Computed values

crystal & space group & case & theory & average DOS within approximately ±0.4 eV of the Fermi level [states/eV per atom] & spin polarization ratio near the Fermi energy [%] & total spin moment per cell [Bohr magnetons] & max. atomic spin moment m_s [Bohr magnetons] \\
\hline
monoclinic VBa2S4 & No. 11 & neutral barium vacancy (11-fold site), cell size N_atoms = 28 & DFT-r2SCAN & 0.305 & 72.18 & 2 & 0.846 \\